[MS2] Pb3Se2Te (space group P2/m), neutral Te vacancy, 24-atom cell, from the pure elements (remark: doubtful: it includes the strain energy of another functional's geometry): formation energy = 2.1 eV
[r2SCAN+rVV10] Zr2Co12Si7 (space group P-6), Sb substituting for Si (site 1 of 3), 1 in 14 (remark: doubtful: the moment doesn't fit the electron count, so bands are partly filled on this k-mesh): net spin moment of the cell = 10.23 μB, largest spin moment on one atom = 1.223 μB